{"compound": "LiMg2TcN4 (lithium magnesium technetium nitride)", "space_group": "Pmn21, No. 31", "method": "r2SCAN", "hole eff. mass (c direction) [m0]": 2.0, "m_h* (∥ a) [m0]": 3.6, "hole effective mass along [010] [m0]": 4.7}
{"compound": "Bi(SO4)F", "space_group": "C2/m, No. 12", "method": "r2SCAN", "elastic constant C11 [GPa]": 97.9, "elastic constant C12 [GPa]": 28.9, "elastic constant C13 [GPa]": 41.2, "elastic constant C22 [GPa]": 180, "elastic constant C23 [GPa]": 37.5, "elastic constant C33 [GPa]": 134}
{"compound": "SrGaSi (strontium gallium silicide)", "space_group": "P63/mmc, No. 194", "method": "r2SCAN", "Ga 4s orbital occupancy per atom": 1.1, "gallium 4s band centre (filled states only, Fermi level at zero) [eV]": -7.71, "Ga 4p orbital occupancy per atom": 2.7, "gallium 4p band centre (filled states only, Fermi level at zero) [eV]": -3.30, "Si 3p orbital occupancy per atom": 3.3, "silicon 3p band centre (filled states only, Fermi level at zero) [eV]": -3.21}
{"compound": "YbFe4Cm3O12", "space_group": "Pm, No. 6", "method": "r2SCAN+U", "VBM offset between the two spin channels [eV]": 0.05, "energy of the other spin channel's band edge above the conduction band minimum [eV]": 2.18}
{"compound": "CaPd3Si2", "space_group": "P6/mmm", "method": "r2SCAN", "EFG V_zz (Ca) [×10²¹ V/m²]": 1.12, "EFG asymmetry (Ca)": 0.00, "magnitude of C_Q(Ca) [MHz]": 1.10, "frequency of the uppermost Ca NQR line [MHz]": 0.237, "EFG V_zz (Pd) [×10²¹ V/m²]": 2.68, "EFG asymmetry (Pd)": 0.86}
{"compound": "ScPtGaGe", "space_group": "Cmc21", "method": "r2SCAN", "ratio of absorption cross-section to particle volume for a small sphere suspended in water at wavelengths of 400 to 700 nm [μm²/μm³]": 12, "ratio of absorption cross-section to particle volume for a small sphere suspended in water at wavelengths of 700 to 1350 nm [μm²/μm³]": 4.4}
{"compound": "Sc2Al2Ge2C", "space_group": "I4/mmm, No. 139", "method": "r2SCAN", "spectral position of the reflectivity minimum [nm]": 440, "reflectance R(λ_dip) [%]": 47}
{"compound": "As2TeSeI2", "space_group": "Pm, No. 6", "method": "r2SCAN+rVV10", "effective mass of electrons along the crystallographic b axis [m0]": 0.17, "electron mass 5° off the [10−1] direction [m0]": 0.29, "electron mass 6° off the [101] direction [m0]": 1.7}
{"compound": "TlPbO(AsO4)", "space_group": "C2/c, No. 15", "method": "r2SCAN", "calculated smallest direct gap [eV]": 2.88, "calculated electronic band gap E_g with SOC included [eV]": 2.74}
{"compound": "Ba-Rh-In compound Ba3Rh4In4", "space_group": "I-43m, No. 217", "method": "r2SCAN", "reflectivity (450 nm) [%]": 48, "reflectivity (550 nm) [%]": 42, "reflectivity (633 nm) [%]": 48, "reflectivity (650 nm) [%]": 51}
{"compound": "La-Pd-Zn compound LaPd7Zn5", "space_group": "Imm2, No. 44", "method": "r2SCAN", "interband contribution to ε_2 at 3 eV": 13, "interband contribution to ε_2 at 5 eV": 5.9}
{"compound": "Mg-Ir-Ga compound MgIr4Ga3", "space_group": "P4/mmm, No. 123", "method": "r2SCAN", "calculated electronic band gap E_g with SOC included [eV]": 0.00}